First-principles data

rhombohedral InGa3BAs5 [R3m, no. 160], at 4 GPa by SCAN → density of states N(E) averaged over approximately EF ± 0.2 eV 0.026 states/eV per atom
orthorhombic LaNi2Ge [Cmcm, no. 63], +1.6% biaxial strain in (001), no Poisson relaxation by DFT (PBEsol) → density of states N(E) averaged over approximately EF ± 0.2 eV 0.749 states/eV per atom, elastic strain energy 6.588 meV/atom, average in-plane normal stress (+ tensile, − compressive) 3.724 GPa
In2Ga2N2AsSb [C2] by DFT (LDA) → density of states N(E) averaged over approximately EF ± 0.2 eV 0.083 states/eV per atom
cubic trinickel silicide [Pm-3m, no. 221], [110], [001] shear strain component = +1.2% by DFT (r2SCAN) → density of states N(E) averaged over approximately EF ± 0.2 eV 0.548 states/eV per atom, mean Fermi velocity ⟨vF⟩ 1.571 10⁵ m/s, elastic strain energy 0.704 meV/atom, shear stress component 1.799 GPa